ScZr5N6 (space group C2/m, monoclinic); PBEsol; atomic volume 11.7 Å³/atom